Calculated properties

PBEsol gives ordered AuIn0.5Ga0.5Se2 [I-4] (remark: without LO-TO splitting) a top zone-centre optical mode of 225 cm⁻¹.
PBEsol predicts that AgBa2Br5 [C2/c] (remark: without LO-TO splitting) has a top zone-centre optical mode of 133 cm⁻¹.
r2SCAN predicts that ZrAgGa2 [P4/mmm] (+3% biaxial strain in the (001) plane, other dimensions held) (remark: without LO-TO splitting) has a top zone-centre optical mode of 198 cm⁻¹.
r2SCAN+D3(BJ) gives S2Se4Ti3 [P3m1] (ε_biax = +0.5% in the (0001) plane) (remark: without LO-TO splitting) a top zone-centre optical mode of 361 cm⁻¹.